Crystal & Theory & Valence-band offset (Sb$_{2}$Se$_{3}$ minus FeP$_{2}$) [eV] & Conduction-band offset (Sb$_{2}$Se$_{3}$ minus FeP$_{2}$) [eV] \\
\hline
orthorhombic Sb$_{2}$Se$_{3}$(100) on top of orthorhombic FeP$_{2}$(101) & r²SCAN+rVV10 with HSE06 band edges & -0.204 & -0.478 \\